Calculated properties

At the DLPNO-CCSD(T)/CBS//B3LYP-D4 plus ωB97M-V/SMD solvation level, the aqueous cleavage of the B-O bond of [B(OH)2F-OSiH3]⁻ (a cluster model of borosilicate glass) by water (3 further explicit waters, in pure water, dissociative path) (remark: this method missed its lab check) shows a ΔG(separated reactants → reactant complex) at 25 °C of 11.4 kJ/mol, a Gibbs energy of the first transition state relative to the separated reactants (B-O breaks, 25 °C) of 67.9 kJ/mol, a ΔG of INT relative to isolated reactants at 25 °C (bond broken, vacated site empty) of 41.2 kJ/mol, a ΔG(separated reactants → transition state 2) for forming the B–O bond at 25 °C of 65.3 kJ/mol and a Gibbs free energy change from the separated reactants to the product complex at 25 °C of 19.4 kJ/mol.